Calculated properties

r2SCAN+rVV10 run on monoclinic PdNb2Te6 (No. 12) finished: n(Pd 4d) per atom summed over filled states = 9.3, Pd 4d-band center vs. EF (occupied states) = -3.19 eV, n(Nb 4d) per atom summed over filled states = 4.3, Nb 4d-band center vs. EF (occupied states) = -2.57 eV, n(Te 5s) per atom summed over filled states = 1.8, Te 5s-band center vs. EF (occupied states) = -11.38 eV